Calculated properties

When an O atom (bonded to 1 In, 1 Ga and 1 Zn; 3.24 Å from the defect) at an O vacancy holding one H (charge -1; as H on metal; the missing O was bonded to 2 In and 1 Ga; nearest metals Ga at 1.8 Å, In at 2.2 Å, Zn at 2.7 Å, Ga at 3.0 Å and In at 3.2 Å) in amorphous InGaZnO4 of low density (4.75 g/cm³) is calculated with LAK on r2SCAN geometries (remark: such values missed their lab check; a learned potential made the glass; it may ionize in a larger cell; metals trap two of the electrons, and in HSE06 such forms are almost never as stable as charge +1), the C_Q(¹⁷O) is 3.28 MHz.